DFT results

Ti₂Ru₂CoCuAl₂ in P4̄m2, ordered P4̄m2 structure with 33% unlike-atom pairs by AM05 (remark: doubtful: it includes the strain energy of another functional's geometry) → energy relative to the P-4m2 order with 100% unlike pairs -31.39 meV/atom